Computed values

crystal  symmetry  case  method  remark  result
the gas-phase dissociative electron attachment e⁻ + ZrCl(OEt) → Zr(OEt) + Cl⁻  -  -  ωB97M-V//ωB97X-D3(BJ)  not checked against measurements; a ground state's spin is unsure  thermochemical threshold Eth(0 K) 1.50 eV
clean (100) surface of TiN  -  reaction SiMe2(tBu)(NMe2) → C8H20NSi* + H* (by C-H scission, on the surface's metal atoms; SiMe2(tBu)(NMe2) = (tert-butyl)(dimethylamino)dimethylsilane), supercell area 1.16 nm², p_gas = 10 Pa  transition-state theory on rev-vdW-DF2//r2SCAN+rVV10  this method missed its lab check on sticking probabilities; assumes that the H is carried off; with estimated vibrations  log10 of the site-normalised net rate (s⁻¹) at 150 °C, parallel reactions not considered -13.2; log10 of the site-normalised net rate (s⁻¹) at 250 °C, parallel reactions not considered -11.3; log10 of the site-normalised net rate (s⁻¹) at 350 °C, parallel reactions not considered -9.9; log10 of the site-normalised net rate (s⁻¹) at 450 °C, parallel reactions not considered -8.9
ZrF4 (β polymorph), (100) surface  -  reaction Zr* + 4 F* + 3 H2(g) → Zr vacancy + ZrH3F(g) + 3 HF(g) at a top Zr atom (originally bonded to 6 F), cell area 1.54 nm²  HSE06-D3(BJ)//r2SCAN+rVV10  r2SCAN+rVV10 missed its lab check on which materials etch  total reaction energy per atom removed 9.65 eV
cubic aluminum phosphide  -  Ge_P center  HSE06  not checked against measurements  maximum stable charge state, q_max 1 e; lowest value of q among the stable charge states -1 e
gas-phase dissociative ionization e⁻ + InMe2(NiPr2) → InMe(NiPr2) + CH3⁺ + 2 e⁻  -  -  r2SCAN-D4//ωB97X-D3(BJ)  not checked against measurements  thermochemical threshold Eth(0 K) 12.56 eV
bare Mo(110)  -  C atom (bonded to 2 N, and to 3 Mo of the surface) of intact adsorbed 1,3-dimethylimidazol-2-ylidene, coverage 0.89 per nm²  r2SCAN+rVV10  -  r(C-N) 1.46 Å; minimum adsorbate–substrate bond length d(C–Mo) 2.12 Å; maximum C–Mo bond distance to the substrate 2.44 Å; Δz above the uppermost heavy atom of the adsorbate-free surface 1.6 Å
amorphous In-Ga-Zn oxide (In:Ga:Zn = 10:1:1)  -  In atom (bonded to 6 O; 3.92 Å from the defect) at interstitial H (charge -1; as H on metal; nearest metals In at 1.8 Å, In at 2.1 Å, Ga at 2.9 Å, In at 3.6 Å and In at 3.7 Å)  HSE06 on r2SCAN geometries  such values missed their lab check, which had only other elements; a learned potential made the glass; usually not the lowest form at this charge  QCC C_Q for In-115 183 MHz
bare Co(0001)  -  Cl atom (bonded to Si, and to Co of the surface) of intact adsorbed SiMe3Cl, coverage 1.19 per nm²  RPBE ΔSCF on r2SCAN+rVV10 geometries  its lab check passed, but had no case like this; at best metastable, as a reacted form is lower  Cl 2p3/2 core-level binding energy relative to EF (calibrated against one experimental peak) 199.69 eV
InGaZnO4 (amorphous, low density, 5.53 g/cm³)  -  O atom (bonded to 1 In, 1 Ga and 2 Zn; 3.21 Å from the defect) at interstitial H (charge +1; as a hydroxyl; nearest metals Ga at 2.3 Å, Zn at 2.6 Å, Zn at 2.7 Å, Ga at 2.9 Å and In at 3.1 Å)  LAK on r2SCAN geometries  such values missed their lab check; a learned potential made the glass  ¹⁷O quadrupole coupling constant (C_Q) -3.74 MHz
reaction SiI* + H* → HI* + Si* on Si-terminated tetragonal MoSi2(112) precovered with 7.3 Si per nm²  -  A = 1.24 nm²  rev-vdW-DF2  this method missed its lab check on clean surfaces' barriers; the surface itself rearranges; the layer rearranges into a lower form than its reference; an adsorbed state may be short-lived; the search may have missed a lower arrangement of the layer; only an estimate, as no saddle converged  activation energy Ea (reference: reactants adsorbed separately) 2.28 eV
2H-tungsten diselenide  -  V_Se–P_Se center, 2H polytype, at the measured lattice, charge -1, atom: Se with 3 W at 2.49 to 2.51 Å, 3.5 Å from the defect  HSE06 ΔSCF on r2SCAN geometries  such values missed their lab check, which had only other elements  Se 3d core-level shift relative to the perfect crystal -0.50 eV
aluminum arsenide  -  O_As center, charge -1, atom: O with 3 Al at 1.84 to 1.98 Å, part of the defect  r2SCAN ΔSCF  such values missed their lab check  O 1s core-level binding energy shift relative to substitutional O on the As site in charge state +1 -1.30 eV; initial-state contribution to the O 1s core-level shift relative to substitutional O on the As site in charge state +1 -1.33 eV; O 1s XPS shift due to final-state effects (referenced to oxygen substituting for arsenic in the +1 charge state) 0.03 eV
3C polytype of SiC (F-43m) with antimony substituting for 3.12% of the silicon at a dopant density of 1.5×10²¹ cm⁻³  -  non-SOC calculation, ordered array of neutral impurities, host at its undoped r2SCAN lattice constants  HSE06 on r2SCAN geometries  this method missed its lab check  EF − E_VBM 2.822 eV; electron optical mass 0.361 m₀; unscreened free-carrier plasma energy 2.40 eV
Cl/Si(100)-(2×1) with Cl-Si-Si-Cl dimers  -  etch step (*Si)2(*SiCl)SiCl → the surface without it + SiCl2(g) (SiCl2 leaving, with its neighbour's Cl; biaxially strained by -2%), in-plane cell area of 1.14 nm²  rev-vdW-DF2//r2SCAN+rVV10  r2SCAN+rVV10 missed its lab check on barriers; for the first to leave a perfect terrace; the product is barely a minimum  reverse barrier height measured from the adsorbed product state 0.01 eV
isolated slab with 5 metal-atom layers built from bulk ferroelectric Pca21 HfO2 in the (111) orientation  -  polar axis: c, surface substitution: one O by 2 F, substitutions per face: 1, cell area: 45 Å²  r2SCAN+rVV10  not checked against measurements; includes the effect of the field from its faces' net charge  surface excess stress per side of the slab, parallel to the 7.11 Å cell axis (negative if compressive) 2.22 N/m; excess in-plane normal force per unit width per face perpendicular to the 7.11 Å cell edge (positive in tension) 2.95 N/m; absolute off-diagonal in-plane component of the excess stress tensor per face, with one axis along the 7.11 Å cell edge 0.61 N/m
clean (-111)-oriented monoclinic ZrO2 surface  -  N atom (in C2H6N; bonded to 2 C, and to Zr of the surface) of reacted Zr(NMe2)4 (split into C6H18N3Zr (on O and Zr) and C2H6N (on Zr)), adsorption density 0.75 nm⁻²  HSE06 ΔSCF on r2SCAN+rVV10 geometries  not checked against measurements; other products may be lower  N 1s XPS chemical shift referenced to nitrogen bonded to 2 C and Zr in gaseous tetrakis(dimethylamido)zirconium(IV) -0.69 eV
In-Ga-O in the amorphous phase (In:Ga at. ratio 3:1)  -  In atom (bonded to 5 O; to 6 O without the defect; 2.50 Å from the defect) at an O vacancy (charge +2; the missing O was bonded to 4 In and 1 Ga; nearest metals Ga at 2.2 Å, In at 2.2 Å, In at 2.4 Å, In at 2.5 Å and In at 2.6 Å)  r2SCAN  such values missed their lab check, which had only other elements; a learned potential made the glass; includes a lasting rearrangement of the glass  QCC C_Q for In-115 -68 MHz; EFG asymmetry parameter η 0.20
one W atom on free-standing monolayer 1T-PtS2 with two S vacancies, one in each face and as close as they can be  -  -  rev-vdW-DF2 on r2SCAN+rVV10 geometries  not checked against measurements; the empty opening is metastable; a lower state that displaces an atom of the sheet isn't counted  out-of-plane migration barrier through the layer, starting at the deepest site 0.42 eV
gas-phase reaction SiH3N(C(CH3)(NCH3))(CH3) → SiHN(C(CH3)(NCH3))(CH3) + H2  -  -  r2SCAN+rVV10//PBE0-D3(BJ)  the same calculation in ωB97M-V missed its lab check on main-group barriers  activation enthalpy ΔH‡ at 298 K, one step 212.2 kJ/mol
amorphous phase of In-Ga-Zn-O with 1:3:2 cation stoichiometry  -  O atom (bonded to 1 Ga and 3 Zn; 3.66 Å from the defect) at interstitial H (charge +1; as a hydroxyl; nearest metals Zn at 2.2 Å, Zn at 2.4 Å, Ga at 2.4 Å, Zn at 2.5 Å and Zn at 2.5 Å)  LAK on r2SCAN geometries  such values missed their lab check; a learned potential made the glass  ¹⁷O quadrupole coupling constant (C_Q) -2.99 MHz
(101) face of alpha-cristobalite SiO2 carrying 4.9 hydroxyls per square nanometre as single silanols  -  O atom (in C3H11HfO3Si; bonded to Si and Hf) of the adsorbed product of the step Hf-O-H* + SiMe3(NMe2) → Hf-O-SiMe3* + HNMe2 (earlier: HfCl4 binds at O-H and loses Cl as HCl, then H2O replaces the grafted group's Cl with OH, releasing HCl (three times)), adsorption density 0.61 nm⁻²  PBEsol ΔSCF on r2SCAN+rVV10 geometries  its lab check passed, but had no case like this; the product may have lower forms  O 1s BE (vs. E_vac of the adsorbate-free surface, one-point calibration to experiment) 536.63 eV; O 1s binding energy shift relative to the substrate peak -1.31 eV
gaseous Si(NMe2)3(OEt)  -  name: tris(dimethylamino)(ethoxy)silane  binary-encounter-Bethe (BEB) theory on Hartree-Fock orbitals with an ωB97M-V threshold  not checked against measurements  Maxwellian electron-impact ionization rate coefficient at Te = 2 eV 8e-16 m³/s; Maxwellian electron-impact ionization rate coefficient at Te = 3 eV 5.8e-15 m³/s; Maxwellian electron-impact ionization rate coefficient at Te = 5 eV 3.7e-14 m³/s; Maxwellian electron-impact ionization rate coefficient at Te = 10 eV 2e-13 m³/s
the gas-phase dissociative electron attachment e⁻ + InMe2Br → InMeBr + CH3⁻  -  -  CCSD(T)//ωB97X-D3(BJ)  not checked against measurements  thermochemical threshold Eth(0 K) 2.60 eV
unsupported w-AlN(0001) film (P6_3mc, 7 cation layers)  -  adsorbate-free  r2SCAN on r2SCAN+rVV10 geometries  not checked against measurements; unsure, as the film's gap is nearly or fully closed in r2SCAN+rVV10; includes the effect of the field from its faces' net charge; it may have no barrier to the lower form; only metastable  slab energy in excess of the bulk crystal divided by the total area of both surfaces 3.881 J m⁻²; total energy with respect to the bulk wurtzite structure (space group P63mc) 576.7 meV per cation
atomic F adsorbed on hydroxylated bixbyite In2O3(111), with 3.4 bridging OH per nm²  -  0.56/nm² coverage  r2SCAN+rVV10  the gap nearly closes, so it's sensitive to the cell and method  shortest F-In bond length between adsorbate and surface 2.04 Å; min. d(H···F), H-bond with surface O-H as the donor 1.74 Å
antimony-doped 4H-SiC (P6_3mc) with [Sb_Si] = 7.6×10²⁰ cm⁻³ (1.56% of that sublattice)  -  neutral dopant in a periodic supercell, hexagonal site with 4 C neighbors, undoped r2SCAN lattice parameters, 3m site symmetry, without SOC  HSE06 on r2SCAN geometries  this method missed its lab check; another form is close in energy, and other methods may prefer it  theoretical carrier-induced bandgap shift at matched electron density (undoped host, uniform neutralising background) -0.026 eV; electron optical mass in the jellium-doped pure host at equal carrier density 0.408 m₀; bare free-carrier plasmon energy of the impurity-free host with the same number of added electrons in jellium 1.60 eV
bare Cu(111) substrate  -  ordered monolayer of the thiol C11H24S (R-SH → RS* + ½ H2, R = undecyl), surface density 5.21 molecules per nm², 2 in each cell  rev-vdW-DF2  this kind of calculation missed its lab check; without the metal adatoms that real thiolates bind; such tilts were far too large  avg. tail tilt vs. surface normal 32.5 °
amorphous phase of In-Ga-Zn-O with 3:1:2 cation stoichiometry  -  O atom (bonded to 2 In and 1 Ga; 2.91 Å from the defect) at an O vacancy holding one H (charge -1; as H on metal; the missing O was bonded to 4 In; nearest metals In at 1.9 Å, In at 2.0 Å, In at 2.3 Å, In at 2.3 Å and Ga at 3.5 Å)  HSE06 on r2SCAN geometries  such values missed their lab check; a learned potential made the glass; metals trap two of the electrons, and in HSE06 such forms are almost never as stable as charge +1  ¹⁷O quadrupole coupling constant (C_Q) 5.62 MHz
surface reaction cyclo[CH(SiH)CHCHCHCH]* → cyclo[CH(Si)CHCHCHCH]* + H* on a δ-Ni2Si(100) surface terminated by Ni (axes chosen so that b < a < c)  -  -  optB88-vdW//rev-vdW-DF2  not checked against measurements  reaction energy E_rxn, non-interacting separate adsorbates -0.14 eV
iridium  Fm-3m  defect pair formed by two off-centre O-on-Ir substitutionals, 108-atom host supercell  PBEsol on rescaled r2SCAN geometries  the same calculation in r2SCAN missed its lab check on indium's pairs in Cu and Ag; may include binding to the vacancy beside O; the two sharing one site, which wasn't tried, may be lower; the interaction reaches far, so further shells and periodic images may matter  Eb of the most stable configuration found (Eb > 0 for attraction) 0.755 eV
OH* on Ni/Si-terminated NiSi(111)  -  -  optB88-vdW//rev-vdW-DF2  the same calculation in rev-vdW-DF2 missed its lab check  ΔE_form (ref. H2O(g) and H2(g)) -1.45 eV
hydroxylated hexagonal La2O3(0001), with 10.0 OH per nm²  -  reaction O-H* + Hf(NMe2)4 → O-Hf(NMe2)3* + HNMe2 (first ligand exchange), 1.20 nm² cell  r2SCAN+rVV10  -  transition-state interatomic distance of the H–N bond made in the reaction 1.43 Å; transition-state interatomic distance of the Hf–O bond made in the reaction 2.19 Å; R(O-H) in the transition-state geometry, bond broken 1.13 Å; R(Hf-N) in the transition-state geometry, bond broken 2.38 Å; lower bound on the magnitude of the imaginary frequency at the transition state 287 cm^-1